Calculated properties

| Crystal | Space group | experimental value | Theory | Result |
|---|---|---|---|---|
| Na₅Mg₂AlF₁₂ (sodium magnesium aluminum fluoride) | #146 | - | r²SCAN, of the electrons alone, at long wavelengths | refractive index 1.365; birefringence 0.001 |
| Os2Ge3 | Pbcn | - | r²SCAN, of the electrons alone, at long wavelengths | refractive index 4.561; birefringence 0.166 |
| Nd₂Ti₃O₉ (neodymium titanium oxide) | #12 | - | PBEsol, of the electrons alone, at long wavelengths | refractive index 2.469; birefringence 0.026 |
| PtSnSe (platinum tin selenide) | #146 | - | r²SCAN, of the electrons alone, at long wavelengths | refractive index 4.550; birefringence 0.105 |
| BiCuS2 | Cmc21 | - | r²SCAN, of the electrons alone, at long wavelengths | refractive index 3.440; birefringence 0.254 |
| CsZnSb(SO₄)₃ | #173 | - | r²SCAN, of the electrons alone, at long wavelengths | refractive index 1.652; birefringence 0.027 |
| Rb₂UTiO₆ (rubidium uranium titanium oxide) | #99 | - | r²SCAN, of the electrons alone, at long wavelengths | refractive index 2.213; birefringence 0.078 |
| Ac₃CuGeO₇ | #173 | - | r²SCAN, of the electrons alone, at long wavelengths | refractive index 2.063; birefringence 0.049 |
| RbTlBr₄ (rubidium thallium bromide) | #88 | - | r²SCAN, of the electrons alone | refractive index 1.776 |
| NaAlO₂ (sodium aluminum oxide) | #122 | NaAlO2 (Pna21): refractive index 1.566 (at 589 nm) | r²SCAN, of the electrons alone, at long wavelengths | refractive index 1.587; birefringence 0.026 |
| RbBiO2 | C2/c | - | r²SCAN, of the electrons alone, at long wavelengths | refractive index 1.923; birefringence 0.319 |
| SrTh2N2F4 | I4/mmm | - | r²SCAN, of the electrons alone | refractive index 1.973; birefringence 0.322 |
| NaNbO₂ (sodium niobium oxide) | #194 | - | r²SCAN, of the electrons alone, at long wavelengths | refractive index 2.789; birefringence 1.346 |
| Rb₂HgF₄ (rubidium mercury fluoride) | #227 | - | r²SCAN, of the electrons alone, at long wavelengths | refractive index 1.470; birefringence 0.000 |
| LiPbSCl | P4/mmm | - | r²SCAN, of the electrons alone, at long wavelengths | refractive index 2.843; birefringence 0.861 |
| BaPbP₂S₆ | #7 | - | r²SCAN, of the electrons alone, at long wavelengths | refractive index 2.357; birefringence 0.090 |